Simulation summary

[r2SCAN on HSE06 geometries] c-indium sesquioxide, complex of nitrogen at the oxygen position and germanium at the indium position, charge +1, spin 1/2, on the In site with 6 O at a mean 2.18 Å, about C1 symmetry, nucleus: In with 5 O at 2.10 to 2.26 Å and 1 N at 2.50 Å, 2.5 Å from the atom with the most spin (remark: this charge is never the stable one): quadrupolar coupling constant C_Q of ¹¹⁵In = -171 MHz, Voronoi atomic spin population ρ = 0.010 electrons
[optB88-vdW//rev-vdW-DF2] SiCl* → Cl* + Si* on Si-terminated PtSi(011) (b < a < c setting) (remark: not checked against measurements): Δ_rE for separately adsorbed species = -0.22 eV
[HSE06 on r2SCAN geometries] amorphous Ga-Zn oxide (Ga:Zn = 1:1), O atom (neighbours Ga at 1.84 Å (which has 3 O), Ga at 1.93 Å (5 O), Ga at 1.97 Å (4 O); 1.97 Å from the defect) at an O vacancy holding one H (charge 0; as H on metal; the missing O was bonded to 3 Ga; nearest metals Ga at 1.8 Å, Ga at 1.9 Å, Ga at 2.3 Å, Zn at 3.1 Å and Zn at 3.2 Å) (remark: not checked against measurements; a learned potential made the glass; this form is never the stable one in HSE06): ¹⁷O isotropic hfcc = -86.0 MHz, principal value of A(¹⁷O) with the smallest magnitude = -59.0 MHz, ¹⁷O hyperfine principal value (intermediate in magnitude) = -60.0 MHz, principal value of A(¹⁷O) with the largest magnitude = -138 MHz
[HSE] beta-Si3N4 in P63/m, interstitial Ag, in its lowest form at each charge (remark: the supercell may bias an open shell's anisotropy; not checked against measurements): hydrostatic strain-induced shift in formation energy for charge state q = 0 at ΔV/V = -1.5% = 120 meV, hydrostatic strain-induced shift in formation energy for charge state q = 0 at ΔV/V = +1.5% = -116 meV, formation energy at -2% (001) biaxial strain relative to the unstrained crystal, q = 0 = 384 meV, formation energy at +2% (001) biaxial strain relative to the unstrained crystal, q = 0 = -341 meV, strain-induced shift in formation energy for the lowest-energy defect orientation, uniaxial stress along [100], -1% strain, q = 0 = 52 meV, strain-induced shift in formation energy for the lowest-energy defect orientation, uniaxial stress along [100], +1% strain, q = 0 = -52 meV
[r²SCAN] O-deficient Ge-doped monoclinic Hf0.5Zr0.5O2 (P21/c), 3.12% of cations replaced by Ge and 1.56% of O sites vacant without charge compensation, σ = 0, single SQS configuration, Zr16Hf15GeO63 (remark: not checked against measurements): shortest lattice parameter of the pseudocubic cell = 5.130 Å, length of the middle pseudocubic axis = 5.212 Å, pseudocubic long-axis length = 5.318 Å
[r2SCAN+rVV10] freestanding Hf0.5Zr0.5O2 membrane with (010) faces and 6 cation layers, derived from the antipolar orthorhombic Pbca polymorph, Miller indices referred to a 10.0 × 5.2 × 5.1 Å cell, alternating Hf and Zr planes, 5 H2O adsorbed per 51 Å² cell on each surface (remark: not checked against measurements; some molecules are loosely bound and turn easily; sensitive to the arrangement of H): effective co-ordination number of cation layer 1, counting inwards from the face whose vacuum level is higher = 6.9, effective co-ordination number of cation layer 2, counting inwards from the face whose vacuum level is higher = 6.9, effective co-ordination number of cation layer 3, counting inwards from the face whose vacuum level is higher = 6.9, effective co-ordination number of cation layer 4, counting inwards from the face whose vacuum level is higher = 6.9, effective co-ordination number of cation layer 5, counting inwards from the face whose vacuum level is higher = 6.9, effective co-ordination number of cation layer 6, counting inwards from the face whose vacuum level is higher = 6.9
[scalar-relativistic r2SCAN] C + Fe system (two neutral atoms in free space), lowest-lying electronic state obtained: ε_HOMO(R = 0.35 Å) = -3.82 eV, ε_HOMO(R = 0.4 Å) = -3.77 eV, ε_HOMO(R = 0.45 Å) = -3.37 eV, ε_HOMO(R = 0.5 Å) = -3.39 eV, ε_HOMO(R = 0.6 Å) = -3.60 eV, ε_HOMO(R = 0.7 Å) = -3.26 eV
[detailed balance with unit sticking on RPBE//rev-vdW-DF2] O2/Ru(10-15) (remark: the same calculation in rev-vdW-DF2 missed its lab check on binding energies; some starts fell apart, so it may be short-lived): log10 of the rate constant for desorption in s⁻¹ at 200 °C = -7.0, log10 of the rate constant for desorption in s⁻¹ at 300 °C = -3.0, log10 of the rate constant for desorption in s⁻¹ at 400 °C = -0.2